Computed values

Experiment gives unstrained Fe0.5Co0.5 (B2, Pm-3m) an ordered moment of 3 μB (for Fe, ordered alloy, approximate value, polarised neutron diffraction). Experiment gives unstrained Fe0.5Co0.5 (alloy) a magnetic anisotropy constant of -0.0068 MJ/m³ (293 K, K1; composition in %). DFT-PBEsol predicts that B2 CoFe in Pm-3m (+4.5% biaxial strain in the (110) plane, other dimensions held) has a density of states within about 0.2 eV of the Fermi level of 0.783 states/eV per atom, a mean Fermi velocity of 3.669 10⁵ m/s, a spin polarisation near the Fermi level of -60.75 %, a largest spin moment on one atom of 2.810 μB, a magnetocrystalline anisotropy (positive for an easy axis) of -0.033 meV/atom and a magnetocrystalline anisotropy per volume (positive for an easy axis) of -0.443 MJ/m³.
hybrid DFT (HSE06) predicts that cubic WCu$_7$ in Fm$\bar{3}$m, No. 225 has a density of states within about 0.2 eV of the Fermi level of 0.774 states/eV per atom.
DFT-PBEsol gives tetragonal PtPd$_3$Fe$_4$ in I4/mmm, No. 139 a density of states within about 0.2 eV of the Fermi level of 0.621 states/eV per atom, a spin polarisation near the Fermi level of -53.95 %, a largest spin moment on one atom of 2.871 μB, a magnetocrystalline anisotropy (positive for an easy axis) of 0.446 meV/atom, a magnetocrystalline anisotropy per volume (positive for an easy axis) of 5.407 MJ/m³ and an orbital moment of the most magnetic element of 0.067 μB.
hybrid DFT (HSE06) gives Lu2ScO2 in I4/mmm (on the lattice of Lu2BiO2) a density of states within about 0.2 eV of the Fermi level of 0.816 states/eV per atom.
DFT (r2SCAN) gives tetragonal PdAuSb$_4$ in P4/mmm, No. 123 a density of states within about 0.2 eV of the Fermi level of 0.344 states/eV per atom, a shear modulus (Hill average) of 10.11 GPa, a Young's modulus (Hill average) of 29.18 GPa, an elastic constant C11 of 97.89 GPa, an elastic constant C12 of 87.32 GPa and an elastic constant C13 of 71.57 GPa.
LDA (VWN) gives tetragonal CdSc$_2$CSn in P4/mmm, No. 123 a density of states within about 0.2 eV of the Fermi level of 0.280 states/eV per atom.
r2SCAN+rVV10 gives WVSe4 in Cmm2 (on the lattice of WMoSe4) a density of states within about 0.2 eV of the Fermi level of 0.488 states/eV per atom.
HISS predicts that Sr6IrO in P-31m (+1.6% uniaxial strain along [0001]) has a density of states within about 0.2 eV of the Fermi level of 0.573 states/eV per atom, an energy relative to the unstrained cell of 2.060 meV/atom and a uniaxial stress, positive in tension of 0.970 GPa.
hybrid DFT (HSE06) gives TeSe in P63mc a density of states within about 0.2 eV of the Fermi level of 0.186 states/eV per atom and a mean Fermi velocity of 2.131 10⁵ m/s.
DFT-PBEsol predicts that Mo2As3 in C2/m (-2% uniaxial strain along [001]) has a density of states within about 0.2 eV of the Fermi level of 0.404 states/eV per atom, an energy relative to the unstrained cell of 4.090 meV/atom and a uniaxial stress, positive in tension of -3.785 GPa.
DFT (LDA) predicts that HfTiVTe6 in P3m1 (+0.8% biaxial strain in the (0001) plane) has a density of states within about 0.2 eV of the Fermi level of 0.582 states/eV per atom, a spin polarisation near the Fermi level of 42.58 % and a largest spin moment on one atom of 1.321 μB.
DFT (r2SCAN) predicts that TaRu in P4/mmm (at 12 GPa) has a density of states within about 0.2 eV of the Fermi level of 0.896 states/eV per atom and a mean Fermi velocity of 5.332 10⁵ m/s.
PBEsol+SOC gives tetragonal TiNi$_4$Al$_5$ in P4/mmm, No. 123 a density of states within about 0.2 eV of the Fermi level of 0.503 states/eV per atom.
rev-vdW-DF2 gives monoclinic W$_2$Mo$_3$ in C2/m, No. 12 a density of states within about 0.2 eV of the Fermi level of 0.544 states/eV per atom.
DFT (LDA) predicts that hexagonal TiMoS$_2$Te$_2$ in P$\bar{6}$m2, No. 187 (remark: doubtful: the smearing may have much effect on the result) has a density of states within about 0.2 eV of the Fermi level of 0.618 states/eV per atom and a largest spin moment on one atom of 0.000 μB.
DFT (r2SCAN) predicts that tetragonal AuCd$_4$ in I4/mmm, No. 139 has a density of states within about 0.2 eV of the Fermi level of 0.362 states/eV per atom.
DFT (r2SCAN) gives CrB-type manganese monoboride a density of states within about 0.2 eV of the Fermi level of 0.324 states/eV per atom, a mean Fermi velocity of 3.365 10⁵ m/s, a spin polarisation near the Fermi level of 10.93 % and a largest spin moment on one atom of 2.288 μB.
DFT (r2SCAN) predicts that orthorhombic MgZnLa$_2$Ge$_2$ in Immm, No. 71 has a density of states within about 0.2 eV of the Fermi level of 0.470 states/eV per atom, a shear modulus (Hill average) of 39.25 GPa, a Young's modulus (Hill average) of 96.50 GPa, a Poisson's ratio (Hill average) of 0.229, a longitudinal speed of sound in a polycrystal of 4.368 km/s and a transverse speed of sound in a polycrystal of 2.588 km/s.
WC gives orthorhombic vanadium carbide in Cmcm, No. 63 a density of states within about 0.2 eV of the Fermi level of 0.518 states/eV per atom and a mean Fermi velocity of 4.552 10⁵ m/s.
OFR2 predicts that orthorhombic CdPbBiSb in I2$_1$2$_1$2$_1$, No. 24 has a density of states within about 0.2 eV of the Fermi level of 0.148 states/eV per atom.
PBEsol+SOC predicts that orthorhombic Mg$_2$La$_3$Sn in Cmmm, No. 65 (+2.4% [010] uniaxial strain) has a density of states within about 0.2 eV of the Fermi level of 0.995 states/eV per atom.
rev-vdW-DF2 predicts that cubic Y$_2$AuMg in Fm$\bar{3}$m, No. 225 has a density of states within about 0.2 eV of the Fermi level of 0.872 states/eV per atom and a mean Fermi velocity of 3.269 10⁵ m/s.
DFT (r2SCAN) gives tetragonal Ti$_3$Mo$_4$ in I4/mmm, No. 139 (+0.8% (001) biaxial strain) a density of states within about 0.2 eV of the Fermi level of 1.012 states/eV per atom, an energy relative to the unstrained cell of 2.280 meV/atom and a mean in-plane stress, positive in tension of 2.815 GPa.
DFT-PBEsol predicts that rhombohedral zinc silicon nitride in R$\bar{3}$m, No. 166 has a density of states within about 0.2 eV of the Fermi level of 0.191 states/eV per atom and a mean Fermi velocity of 2.500 10⁵ m/s.
MS-PBEl gives rhombohedral Sc$_5$SeTe$_4$ in R$\bar{3}$m, No. 166 a density of states within about 0.2 eV of the Fermi level of 0.699 states/eV per atom.
DFT (r2SCAN) predicts that tetragonal MgPd$_5$Ag$_2$ in I4/mmm, No. 139 has a density of states within about 0.2 eV of the Fermi level of 0.709 states/eV per atom, a shear modulus (Hill average) of 45.60 GPa, a Young's modulus (Hill average) of 123.5 GPa, an elastic constant C11 of 173.4 GPa, an elastic constant C12 of 127.9 GPa and an elastic constant C13 of 123.8 GPa.
BEEF-vdW gives monoclinic VSSe in Cm, No. 8 a density of states within about 0.2 eV of the Fermi level of 0.402 states/eV per atom, a spin polarisation near the Fermi level of -59.94 % and a largest spin moment on one atom of 0.879 μB.
DFT (LDA) predicts that Au5Sn in R32 (-4.5% biaxial strain in the (11-20) plane) has a density of states within about 0.2 eV of the Fermi level of 0.301 states/eV per atom.
WC predicts that cubic ScPd$_2$Cd in Fm$\bar{3}$m, No. 225 has a density of states within about 0.2 eV of the Fermi level of 0.578 states/eV per atom and a mean Fermi velocity of 6.288 10⁵ m/s.
DFT (LDA) gives SnReSe4 in P2/m a density of states within about 0.2 eV of the Fermi level of 0.739 states/eV per atom, a spin polarisation near the Fermi level of 14.00 % and a largest spin moment on one atom of 0.565 μB.
HSE06+D3(BJ) gives tetragonal Nb$_5$S$_2$ in I4/mmm, No. 139 a density of states within about 0.2 eV of the Fermi level of 0.485 states/eV per atom, an elastic constant C11 of 306.4 GPa, an elastic constant C12 of 178.6 GPa, an elastic constant C13 of 104.8 GPa, an elastic constant C33 of 250.5 GPa and an elastic constant C44 of -5.59 GPa.
hybrid DFT (HSE06) predicts that tetragonal LaCoSn$_6$ in P4/mmm, No. 123 (under 1 GPa pressure) has a density of states within about 0.2 eV of the Fermi level of 0.559 states/eV per atom.